DFT results

Formula, System, Method, Remark, Result
gas-phase reaction [GaH2(NMe2)]2 → 2 GaH2(NMe2), -, PBE0-D3(BJ), not checked against measurements, dissociation enthalpy at 298 K 183.2 kJ/mol; reaction entropy at 298 K and 1 bar 190 J/(mol K)
gaseous Se2, name: diselenium, PBE0-D3(BJ)//ωB97X-D3(BJ), "the singlet is spin-contaminated, so the true gap is probably about twice this", electronic energy of the singlet relative to the triplet 0.23 eV
isolated P⁰–Cs⁰ atom pair, "lowest-energy state found, with respect to the isolated atoms", scalar-relativistic PBE0, not checked against measurements, interaction energy (0.25 Å apart) 8600.6 eV; interaction energy (0.3 Å apart) 5732.0 eV; interaction energy (0.35 Å apart) 3898.4 eV; interaction energy (0.4 Å apart) 2731.3 eV; interaction energy (0.45 Å apart) 1983.8 eV; interaction energy (0.5 Å apart) 1489.1 eV
wurtzite GaN doped with 33.3% Sc on the cation sites, "zero pressure, one Ga32Sc16N48 SQS", PBEsol, not checked against measurements, longitudinal sound speed along c at open circuit 6.93 km/s
isolated P⁰–Ar⁰ atom pair, for the lowest-energy unrestricted determinant found, scalar-relativistic ωB97M-V, unlike r2SCAN's, net number of unpaired spins (0.15 Å apart) 1; net number of unpaired spins (0.9 Å apart) 1
O vacancy occupied by a single H atom in amorphous In-Ga-Zn-O (In:Ga:Zn = 1:4:1), "defect charge +1, Ga–H bond of 1.55 Å, H to nearest O 2.46 Å", r²SCAN, a learned potential made the glass; this method's wavenumbers just missed their lab check, highest harmonic wavenumber of H 1984 cm-1; Bader charge of H -0.39 e
the gas-phase dissociative ionization e⁻ + IrF2 → IrF + F⁺ + 2 e⁻, -, ωB97M-V//ωB97X-D3(BJ), not checked against measurements, thermochemical threshold energy at 0 K 22.35 eV
α-cristobalite SiO2(101) with 4.9 single silanols per nm², "F atom (bonded to Sn; one of 2 alike) of intact adsorbed SnF4, coverage 0.61 per nm²", PBEsol ΔSCF on r2SCAN+rVV10 geometries, not checked against measurements, core-level F 1s binding-energy shift (relative to F bonded to Sn in gaseous SnF4) -2.18 eV
gaseous Fe(dmp)2, dmp: 3-dimethylaminopropyl, ωB97M-V//PBE0-D3(BJ), a ground state's spin is unsure, ground-state spin multiplicity 5
the reaction CF3CO* → CF3* + CO* on Rh(111), -, RPBE//rev-vdW-DF2, -, activation barrier from the adsorbed reactant 1.37 eV
"a-SiCN:H (39 at.% H, Si36N22C28H54)", one N2 molecule, r2SCAN+rVV10, not checked against measurements; the glass is a bond-switching model, "solution energy at the lowest site (from the free gas, negative if bound, median over 5 cells) -0.25 eV; solution energy at the lowest site with zero-point energy (from the free gas, negative if bound, median over 5 cells) -0.23 eV"
monoclinic HfO2, "interstitial O (O_i), global-minimum configuration found for each charge state", HSE06, not checked against measurements, transition level above valence band (+1/0) 0.94 eV; pressure coefficient of the transition level's height above the valence band (+1/0) -22 meV/GPa; pressure coefficient of the transition level's depth below the conduction band (+1/0) 22 meV/GPa
gas-phase reaction H2O → OH + H, -, r2SCAN+rVV10//PBE0-D3(BJ), not checked against measurements, reaction enthalpy at 298 K 479.3 kJ/mol
the reaction CH2C(C)N* → CH2CC* + N* on Si-terminated hexagonal MoSi2(10-11), -, harmonic transition-state theory on RPBE//rev-vdW-DF2, -, "log10 of the forward rate constant in s⁻¹ (200 °C) -1.9; log10 of the forward rate constant in s⁻¹ (300 °C) 0.8; log10 of the forward rate constant in s⁻¹ (400 °C) 2.7; log10 of the backward rate constant in s⁻¹ (300 °C, per site at unit coverages) 4.8"
non-crystalline In-Zn oxide of metal composition In:Zn = 1:5, "O atom (bonded to 2 In and 1 Zn; 3.09 Å from the defect) at an O vacancy (charge 0; the missing O was bonded to 3 In and 2 Zn; nearest metals In at 1.5 Å, Zn at 2.2 Å, Zn at 2.3 Å, In at 2.6 Å and In at 2.6 Å)", r²SCAN, not checked against measurements; a learned potential made the glass; with the core hole its sign may differ, initial-state O 1s binding-energy shift (relative to its element's mean in the defect-free film) -0.24 eV; initial-state O 1s binding-energy shift (relative to the same atom without the defect) 0.33 eV
polar o-ZrO2 with 12.5% of the cations replaced by Sm and 3.12% of the O sites left vacant as compensation, "zero pressure, one Zr28Sm4O62 SQS", PBEsol, a more distorted form of the stress-free polar phase is lower, mean static permittivity (at fixed strain) 28.7; static permittivity along the long axis a (at fixed strain) 22.1; static permittivity along b (at fixed strain) 28.6; static permittivity along the polar axis c (at fixed strain) 35.2